Calculated properties

[r2SCAN] nickel palladium silicide (NiPdSi2) (space group P21/m), (110) slab, spin-paired calculation: workfunction = 4.7 eV
[r2SCAN+rVV10] intermetallic Ru2TaIn (space group Fm-3m): volume = 16 Å3/atom